We ran HSE06-D3(BJ)//r2SCAN+rVV10 on the reaction GaCl3 → GaCl2* + Cl* on a-HfO2 (6.7 OH/nm²) (1.19 nm² supercell) (remark: not checked against measurements; one patch of a glass that a learned potential made; other bonds change too) and found that its ΔE_rxn (separated reactants → adsorbed products) is -2.21 eV.
We ran HSE06-D3(BJ)//r2SCAN+rVV10 on the reaction O-[C3H9Si]* + Ru(EtCp)(NC4H4) → O-Ru(NC4H4)* + [C3H9Si]EtCp (Ru(EtCp)(NC4H4) = (ethylcyclopentadienyl)(pyrrolyl)ruthenium) at a full inhibitor layer of (dimethylamino)trimethylsilane (bound by SiMe3(NMe2) + H* → SiC3H9* + C2H7N; 2.8 per nm²), less one molecule per cell, on a-SiO2 (4.1 OH/nm²) (1.45 nm² supercell) (remark: not checked against measurements; one patch of a glass that a learned potential made; the slab has a lower form) and found that its ΔE_rxn (separated reactants → adsorbed products) is 2.78 eV and its reaction energy from the separated reactants to the separated products is 3.67 eV.
When the reaction [C4H9S]* + TiI4 → I* + [C4H9S]TiI3 at a full inhibitor layer of butanethiol (bound by BuSH → C4H9S* + ½ H2; 6.1 per nm²), less one molecule per cell, on bare Cu(111) slab (1.48 nm² supercell) is calculated with rev-vdW-DF2//r2SCAN+rVV10 (remark: not checked against measurements; the separated products may be too high), the reaction energy from the separated reactants to the separated products is -0.15 eV.